First-principles data

[BEEF-vdW] rutile VO2, -1.5% strain applied along the [110] axis: magnetization M = 0.33 μB/atom
[DFT-r2SCAN] ErNiGa5 in P4/mmm: magnetization M = 0.37 μB/atom
[DFT-HSE06] Co3Al4 in I4/mmm, -0.75% biaxial strain in the (001) plane: magnetization M = 0.51 μB/atom
[DFT-r2SCAN] rhombohedral BiFeO3 in R3c, +2% biaxial strain in the (11-20) plane: magnetization M = 0.00 μB/atom [measured: BiFeO3 (perovskite): saturation moment per atom = 0.01 μB (in a saturating field, 5 K, weak ferromagnetism of canted antiferromagnet, epitaxial film, SQUID magnetometry)]
[DFT-PBEsol] FeIr2 in P2_1/m: magnetization M = 0.00 μB/atom
[DFT-PBEsol] UNiC2 in P4/nmm: magnetization M = 0.13 μB/atom
[DFT-HSE06] Mn2Fe3Pd2Ni3 in P4/mmm, in the Mn2Fe3Co2Ni3 lattice: magnetization M = 1.89 μB/atom
[DFT-r2SCAN] CoPt2Cu2 in P-3m1, -2.4% strain applied along the [0001] axis: magnetization M = 0.48 μB/atom
[PBEsol+SOC] beta-NiMn: magnetization M = 2.14 μB/atom
[DFT-PBEsol] Mg4Ce2PtCu in Amm2, strained +2.25% in shear between [100] and [010]: magnetization M = 0.21 μB/atom
[DFT-PBEsol] BaCoF6 in R-3m: magnetization M = 0.12 μB/atom
[DFT-r2SCAN] Fe2Si in P-3m1: magnetization M = 0.67 μB/atom
[TPSS] Cr2RhPt in Cmmm, in the V2RhPt lattice: magnetization M = 0.39 μB/atom
[r²SCAN-L] IrAlO4 in Pmmm, Pmmm configuration, 50% heteroatomic pairs: magnetization M = 0.00 μB/atom
[MS0] ScTi2CrO6 in R3 (remark: doubtful): magnetization M = 0.30 μB/atom
[DFT-PBEsol] NiPd2Fe in P4/mmm, +1% (001) biaxial strain: magnetization M = 1.13 μB/atom
[DFT-r2SCAN] Ca2MnBiO6 in C2/m: magnetization M = 0.32 μB/atom
[DFT-HSE06] TiCoNi2Ge2 in P4mm: magnetization M = 0.56 μB/atom
[rVV10] TlCrO2Cl2 in Pmm2, collinear AFM, moments changing sign from one (001) plane to the next: magnetization M = 0.00 μB/atom
[LDA+U] Na3Li3Zn2NiO6 in P31m: magnetization M = 0.13 μB/atom
[DFT-PBEsol] ErZn5 in P6/mmm: magnetization M = 0.42 μB/atom
[rVV10] VWS3Se in P3m1, P = 8 GPa: magnetization M = 0.12 μB/atom
[DFT-HSE06] TiMnO4 in P2_1/c, +2% (001) biaxial strain: magnetization M = 0.00 μB/atom
[DFT-PBEsol] Ni8Al in I4/mmm: magnetization M = 0.31 μB/atom
[WC] Y3FeIn5 in P-62m (remark: not the ground state): magnetization M = 0.17 μB/atom
[DFT (LDA)] VTe in Cmcm, -1.2% strain applied along the [100] axis: magnetization M = 0.00 μB/atom
[MN15] C4H8CuN2O4 in P21/c, at 6 GPa: magnetization M = 0.05 μB/atom
[DFT-PBEsol] RuPtNi2Ge2 in P4mm: magnetization M = 0.03 μB/atom
[AM05] Fe3Si2 in R-3m: magnetization M = 0.89 μB/atom
[r²SCAN+rVV10] Hf5MoCo4 in P4/mmm, strained +4.5% in shear between [100] and [001]: magnetization M = 0.34 μB/atom
[HSEsol] TiV2NbO8 in C222: magnetization M = 0.25 μB/atom
[SCAN0] CrSiO3 in Pmma, spins parallel: magnetization M = 0.80 μB/atom